Computed values

Tl2Mn2ZrSe4 (C2/m) was studied in HSE06, where its calculated band gap Eg equals 0.14 eV.
orthorhombic molybdenum trioxide (Cmcm, #63) was studied in HSE06, where its calculated band gap Eg equals 1.10 eV. Experiment gives MoO3 (Pnma) an optical gap of 3.1 eV (commercial sample, approximate, optical absorption edge).
Within HSE06, monoclinic Mn4O(PO4)2 (P21/c, #14) is found to have a calculated band gap Eg of 3.97 eV.
Within HSE06, monoclinic FeSb3(PO4)4 (Pm, #6) is found to have a calculated band gap Eg of 1.90 eV.
Within HSE06, Cs3MgH5 (I4/mcm) is found to have a calculated band gap Eg of 3.54 eV.
Within HSE06, tetragonal Mg30ZnCoO32 (P4/mmm, #123) is found to have a calculated band gap Eg of 4.73 eV.
monoclinic LaCuZn (C2/m, #12) was studied in r²SCAN, where its calculated band gap Eg equals 0.00 eV.
Within HSE06, C5H12ClNO (P21/c) is found to have a calculated band gap Eg of 7.38 eV.
Within HSE06, monoclinic diphosphorus trisulfide (P21/c, #14) is found to have a calculated band gap Eg of 3.14 eV.
monoclinic CrIrI6 (C2, #5) was studied in r2SCAN+U+rVV10, where its calculated band gap Eg equals 0.96 eV.
Within HSE06, hexagonal PuPdP (P63/mmc, #194) is found to have a calculated band gap Eg of 0.00 eV.
Within r²SCAN, monoclinic Ba3Sr2Ca2 (C2/m, #12) is found to have a calculated band gap Eg of 0.00 eV.